Simulation summary

At the DFT (r2SCAN) level, BaTlSe6I (space group P-6m2) shows a calculated band gap of 0.00 eV.
According to DD-PBE0, CdZn2STe2 (space group I-4m2) (-1.5% uniaxial strain along [001]) has a calculated band gap of 1.70 eV.
According to PBEsol+DMFT, Ta3Ni (space group Pm-3n) (on the lattice of V3Ni) has a calculated band gap of 0.00 eV.
According to hybrid DFT (HSE06), Ca3SnSe4 (space group P4/mmm) (-2.4% biaxial strain in the (001) plane) has a calculated band gap of 0.50 eV.
At the hybrid DFT (HSE06) level, AuAsTe4 (space group C2/m) (at 6 GPa) shows a calculated band gap of 0.00 eV.
According to GW (G0W0 from r²SCAN), RbK2Nb3O9 (space group P3m1) has a calculated band gap of 3.85 eV.
According to optB86b-vdW, ZnSe (space group P3m1) (on the lattice of ZnS) has a calculated band gap of 1.89 eV. Experiment gives unstrained ZnSe (phase not stated) a band gap of 2.82 eV (direct (Γ), extrapolated to 0 K).
At the DFT (r2SCAN) level, MgS (space group P63mc) (started as P63mc) shows a calculated band gap of 4.16 eV.